Computed values

[r2SCAN with HSE06 band edges] hexagonal La3MgAlS7 [No. 173], point defect Si_Al: (+/-) charge transition level above the VBM = 3.15 eV, (+/-) charge transition level below the CBM = 0.22 eV
[r²SCAN] tetragonal BaC4O4 [No. 140], (112)-oriented surface, terminated by O over CO2, from the bulk band edges: EA = 2.8 eV
[r2SCAN+rVV10] orthorhombic CuInTeS [No. 24], (001)-oriented surface, terminated by a half-occupied layer of Te over In: surface energy = 0.6 J/m^2
[r2SCAN+rVV10] antiperovskite Ba3SnO [No. 221], point defect V_Sn^{×}, Sn-rich: defect formation energy = 3.7 eV
[r2SCAN+rVV10 with HSE06 band edges] tetragonal ordered Mg0.5Zn0.5Te [No. 122]: p-type pinning energy E_pin(p) − E_VBM = -0.09 eV, depth of the n-type pinning level below EC = 0.50 eV
[r²SCAN] Ruddlesden–Popper Sr3Ti2O7, small hole polaron: self-trapping energy = 0.46 eV, level position above the VBM = 1.47 eV, lattice distortion energy = 1.01 eV
[r²SCAN] Zr3GeO8 [I-42m], neutral O vacancy, site 8i at 0.21 0.21 0.41, O-rich: defect formation energy = 4.4 eV
[HSE] InP, Sn_In–V_In pair (remark: Sn_In–v_In(+1) can rearrange into a lower defect; Sn_In–v_In(0) can rearrange into a lower defect; Sn_In–v_In can rearrange into a lower defect): (+/0) charge transition level above the VBM = 0.15 eV, (+/0) charge transition level below the CBM = 1.20 eV